First-principles data

formula; symmetry; theory; bulk modulus [GPa]
ordered Cd0.5Hg0.5Se; P-4m2; CHGNet 0.3.0 (machine-learned potential); 42